Simulation summary

formula  symmetry  functional  result
Ba2FeNbO6  P63/mmc  r2SCAN+U  average self-force constant of Ba 106 N/m; average self-force constant of Fe 229 N/m; average self-force constant of Nb 428 N/m; average self-force constant of O 162 N/m
orthorhombic Nd₂Cu₂Cd  Cmmm, #65  DFT (r2SCAN)  average self-force constant of Nd 67 N/m; average self-force constant of Cu 68 N/m; average self-force constant of Cd 42 N/m